Computed values

At the r²SCAN+rVV10 level, ZrTaSn2Se8 (zirconium tantalum tin selenide) [P2/m] (remark: doubtful: it includes the strain energy of another functional's geometry) shows a ΔEf of -0.80 eV atom⁻¹.
At the LDA level, chalcopyrite CdSnP2 [I-42d] (+1.8% shear strain between [110] and [001]) (remark: doubtful: the gap is so narrow that the bands may be inverted) shows a hole eff. mass (directional harmonic avg.) of 0.073 mₑ.
According to GGA-PBEsol, PtZn intermetallic [Pmmn] has a bulk modulus K of 192 GPa.
At the LAK level, Ag4Be2GeS8Si [Amm2] shows an electron effective mass m* of 0.36 mₑ.
According to MACE-MPA-0 (machine-learned potential), NbPd3Au5 intermetallic [Imm2] has a volume of 17.0 Å3/atom.
At the r²SCAN-L level, BaCoC2O6 [R-3m] (remark: doubtful: it includes the strain energy of another functional's geometry) shows a ΔEf of -1.78 eV atom⁻¹.
According to PET-OMat-S (machine-learned potential), TlSe-type InTe2Tl (under biaxial strain of -3% in the (100) plane) has an E_strain of 7.579 meV atom⁻¹ and an avg. in-plane stress (+ = tension) of -1.250 GPa.
At the HSE12s level, C6H2Br2N2O [P212121] (under an applied pressure of 3 GPa) shows an electron effective mass m* of 2.72 mₑ.